r2SCAN+U run on CsHO10P3V (space group C2/c) finished: formation energy = -2.43 eV atom⁻¹
r²SCAN run on Mn8NbSc3 (space group P1) finished: average volume per atom = 16.3 A^3/atom
r²SCAN run on Al2AuLaPd (space group P4/nmm) finished: electronic DOS at the Fermi energy = 0.70 per eV per atom
r²SCAN run on CeN6Sr2Ta2 (space group I4/mmm) finished: formation energy = -1.53 eV atom⁻¹
r²SCAN run on Nb5Ru10AlB4 (space group P4/m) finished: size of the B NMR quadrupolar coupling CQ = 0.158 MHz, highest ν_NQR(B) = 0.082 MHz
r2SCAN+rVV10 run on Cl8Na2PuSn (space group P2/m) finished: effective mass of electrons = 3.90 m_e
r²SCAN run on CaAgAl2 (space group R-3m) finished: R at λ = 450 nm = 58 %, R at λ = 550 nm = 61 %, R at λ = 633 nm = 63 %, R at λ = 650 nm = 63 %
r2SCAN+rVV10 run on Cl6NbTl (space group C2/c) finished: computed smallest direct gap = 2.39 eV, computed band gap including spin-orbit coupling = 2.36 eV
r2SCAN+U run on BiScCr2O6 (space group R3) finished: shear modulus μ = 85.2 GPa, elastic modulus (E) = 220 GPa, Poisson ratio (ν) = 0.29, D_calc = 6.69 g/cm3, bulk modulus = 168 GPa, elastic anisotropy index Aᵁ = 0.27
r²SCAN run on C3V4Zn (space group P63/mmc) finished: mean net atomic charge of V from Bader analysis = 1.39 e, mean net atomic charge of Zn from Bader analysis = -0.49 e, mean net atomic charge of C from Bader analysis = -1.69 e
r²SCAN run on CoIn2IrLa6 (space group I4/mmm) finished: D_calc = 6.76 g/cm3
r²SCAN run on Ni2HfSb (space group P63/mmc) finished: mean net atomic charge of Ni from Bader analysis = -0.68 e, mean net atomic charge of Hf from Bader analysis = 1.67 e, mean net atomic charge of Sb from Bader analysis = -0.31 e